Computed values

r2SCAN meta-GGA gives tetragonal SrAg8In4 (No. 139) a plasma frequency of 5.40 eV, a rms Fermi velocity of 8.77 ×10⁵ m/s, a resistivity times mean free path of 15.9 ×10⁻¹⁶ Ω m², a lowest plasma frequency of 4.84 eV, a highest plasma frequency of 6.36 eV and a resistivity times mean free path along best axis of 11.8 ×10⁻¹⁶ Ω m². r2SCAN meta-GGA predicts that orthorhombic YSc4Se5 (No. 71) has a plasma frequency of 5.54 eV, a rms Fermi velocity of 6.47 ×10⁵ m/s, a resistivity times mean free path of 10.8 ×10⁻¹⁶ Ω m², a lowest plasma frequency of 5.30 eV, a highest plasma frequency of 5.80 eV and a resistivity times mean free path along best axis of 9.95 ×10⁻¹⁶ Ω m². r2SCAN meta-GGA gives tetragonal NbNi9Sb2 (No. 123) a plasma frequency of 2.25 eV, a rms Fermi velocity of 2.42 ×10⁵ m/s, a resistivity times mean free path of 27.1 ×10⁻¹⁶ Ω m², a lowest plasma frequency of 1.24 eV, a highest plasma frequency of 2.61 eV and a resistivity times mean free path along best axis of 20.4 ×10⁻¹⁶ Ω m². r2SCAN meta-GGA predicts that Ti2TaW (Imma) has a plasma frequency of 4.94 eV, a rms Fermi velocity of 3.50 ×10⁵ m/s, a resistivity times mean free path of 7.60 ×10⁻¹⁶ Ω m², a lowest plasma frequency of 3.45 eV, a highest plasma frequency of 5.61 eV and a resistivity times mean free path along best axis of 5.98 ×10⁻¹⁶ Ω m².